compound, space group, system, functional, remark, result
ε-iron, -, "ε_[1-100] = +2%, uniaxial", PET-OMat-S (machine-learned potential), -, strain energy per atom 3.950 meV/atom; uniaxial tensile stress (negative in compression) 6.216 GPa
Ag1 B2 Cu1 Se4, "I-4, no. 82", "biaxial ε∥ = +1%, (001) plane", BEEF-vdW, -, strain energy per atom 0.989 meV/atom; half-trace of the in-plane stress tensor (compression negative) 0.844 GPa
O6 Ru2 Sr1, "P-31m, no. 162", "biaxial ε∥ = +1.5%, (11-20) plane", PBEsol, -, strain energy per atom 2.052 meV/atom; half-trace of the in-plane stress tensor (compression negative) 1.801 GPa
Al1 Cu5 Ni6, "Immm, no. 71", "ε_[010] = +2%, uniaxial", EAM (force field), -, strain energy per atom 1.257 meV/atom; uniaxial tensile stress (negative in compression) 1.686 GPa
HfNb2Si2C5, R3m, "-4.5% biaxial strain in the (0001) plane, other dimensions held", PET-OMAD-S (machine-learned potential), -, strain energy per atom 73.91 meV/atom; half-trace of the in-plane stress tensor (compression negative) -22.31 GPa
Co1 Ni1 Pt1, "P3m1, no. 156", "+3% biaxial strain in (11-20), no Poisson relaxation", PET-OMat-S (machine-learned potential), -, strain energy per atom 31.48 meV/atom; half-trace of the in-plane stress tensor (compression negative) 12.24 GPa
zinc cyanamide, "R-3m, no. 166", "ε_[1-100] = -1%, uniaxial", vdW-DF2, -, strain energy per atom 0.348 meV/atom; uniaxial tensile stress (negative in compression) -0.947 GPa
Sb4 Te3, "R-3m, no. 166", "[11-20] axis strained by -4.5%, remaining dimensions unchanged", r2SCAN+D4, -, strain energy per atom 17.40 meV/atom; uniaxial tensile stress (negative in compression) -3.965 GPa
F1 H4 Na5, "R-3m, no. 166", "biaxial ε∥ = -0.5%, (0001) plane", PET-MAD-S 1.6 (machine-learned potential), -, strain energy per atom 0.129 meV/atom; half-trace of the in-plane stress tensor (compression negative) -0.316 GPa
beta-beryllium oxide, -, "ε_[100] = -1%, uniaxial", Tersoff (force field), -, strain energy per atom 0.924 meV/atom; uniaxial tensile stress (negative in compression) -3.776 GPa
In2Ga4Te5Se, Cm, +1.5% biaxial strain in the (010) plane, rev-vdW-DF2, -, strain energy per atom 1.773 meV/atom; half-trace of the in-plane stress tensor (compression negative) 0.649 GPa
Ag1 Au3 In3 Sb2, "I-4m2, no. 119", "-3% biaxial strain in (110), no Poisson relaxation", PET-OMAD-S (machine-learned potential), -, strain energy per atom 22.78 meV/atom; half-trace of the in-plane stress tensor (compression negative) -5.675 GPa
Ag1 Ba1 Mg2 Si1, "I4mm, no. 107", "+3% biaxial strain in (001), no Poisson relaxation", PBEsol, -, strain energy per atom 13.61 meV/atom; half-trace of the in-plane stress tensor (compression negative) 2.863 GPa
Ge3 Ni1 Pd3 Ti2, "Amm2, no. 38", "biaxial ε∥ = -1.5%, (001) plane", SevenNet-l3i5 (machine-learned potential), -, strain energy per atom 4.055 meV/atom; half-trace of the in-plane stress tensor (compression negative) -2.745 GPa
Fe4 Si3 Ti1, "P4/mmm, no. 123", "biaxial ε∥ = +2%, (001) plane", r2SCAN, -, strain energy per atom 14.13 meV/atom; half-trace of the in-plane stress tensor (compression negative) 10.49 GPa
zinc-blende BeS, F-43m, +0.75% biaxial strain in the (111) plane, WC, -, strain energy per atom 0.972 meV/atom; half-trace of the in-plane stress tensor (compression negative) 1.688 GPa; directionally averaged hole effective mass (harmonic mean) 0.482 m_e
Bi2 O6 Sn1 Zr1, "R3, no. 146", +4.5% [0001]/[1-100] shear strain, MACE-MPA-0 (machine-learned potential), -, strain energy per atom 1.759 meV/atom; τ_shear 0.784 GPa
indium fluoride, "R-3c, no. 167", "biaxial ε∥ = -3%, (0001) plane", PBEsol, "doubtful: the pseudopotential, basis or grid may have caused an error", strain energy per atom 2.621 meV/atom; half-trace of the in-plane stress tensor (compression negative) -0.581 GPa
Zr2InN, P63/mmc, +1.6% biaxial strain in the (0001) plane, HISS, doubtful, strain energy per atom 8.095 meV/atom
Fe7 Pd9, "I4/mmm, no. 139", "biaxial ε∥ = +1%, (110) plane", MEAM (force field), not the ground state; doubtful: it relaxed to a cell whose proportions differ from the given one's by over 8%, strain energy per atom 2.104 meV/atom; half-trace of the in-plane stress tensor (compression negative) 2.420 GPa
Ba1 O8 P2 Si1, "C2/m, no. 12", "biaxial ε∥ = -1.6%, (001) plane", MACE-MPA-0 (machine-learned potential), -, strain energy per atom 5.385 meV/atom; half-trace of the in-plane stress tensor (compression negative) -4.231 GPa
C6H2Ga2Cl2O4, "P-1, no. 2", "ε_[100] = -0.8%, uniaxial", r2SCAN+D3(BJ), -, strain energy per atom 0.004 meV/atom; uniaxial tensile stress (negative in compression) -0.020 GPa
gamma-silicon nitride, -, "biaxial ε∥ = +3%, (111) plane", GFN1-xTB (tight binding), -, strain energy per atom 27.52 meV/atom; half-trace of the in-plane stress tensor (compression negative) 15.45 GPa
Co1 Ni3 Pt4 Si4, "Pm, no. 6", "+3% biaxial strain in (001), no Poisson relaxation", SevenNet-0 (machine-learned potential), -, strain energy per atom 28.80 meV/atom; half-trace of the in-plane stress tensor (compression negative) 10.89 GPa
Co4 Ni1, "Immm, no. 71", "biaxial ε∥ = -1.6%, (100) plane", EAM (force field), -, strain energy per atom 5.972 meV/atom; half-trace of the in-plane stress tensor (compression negative) -4.850 GPa
Mn2 S4 Ti1, "Cm, no. 8", "biaxial ε∥ = -1.6%, (001) plane", PET-OMat-S (machine-learned potential), -, strain energy per atom 2.522 meV/atom; half-trace of the in-plane stress tensor (compression negative) -1.637 GPa
Bi1 Cu1 Fe1, "P4/nmm, no. 129", "ε_[001] = +0.8%, uniaxial", PET-OMat-S (machine-learned potential), -, strain energy per atom 0.122 meV/atom; uniaxial tensile stress (negative in compression) 0.287 GPa
In1 Ni2 U2, "P4/mbm, no. 127", "biaxial ε∥ = +0.8%, (001) plane", PET-OMat-S (machine-learned potential), -, strain energy per atom 0.538 meV/atom; half-trace of the in-plane stress tensor (compression negative) 0.536 GPa
AgH2OCl, Pmma, +2% biaxial strain in the (001) plane, PET-MAD-S 1.6 (machine-learned potential), -, strain energy per atom 1.011 meV/atom; half-trace of the in-plane stress tensor (compression negative) 0.556 GPa
B1 Ge2 Mn6, "P-62m, no. 189", "ε_[11-20] = +0.5%, uniaxial", SevenNet-l3i5 (machine-learned potential), doubtful: it relaxed to a cell whose proportions differ from the given one's by over 8%, strain energy per atom 0.091 meV/atom; uniaxial tensile stress (negative in compression) 0.539 GPa
silicon carbide, "P3m1, no. 156", "biaxial ε∥ = +2%, (11-20) plane", MEAM (force field), -, strain energy per atom 12.15 meV/atom; half-trace of the in-plane stress tensor (compression negative) 9.217 GPa
Ba1 Ni1 O2, "Cmcm, no. 63", "biaxial ε∥ = +1.6%, (100) plane", HSE06, doubtful: two programs disagree under PBEsol, strain energy per atom 4.095 meV/atom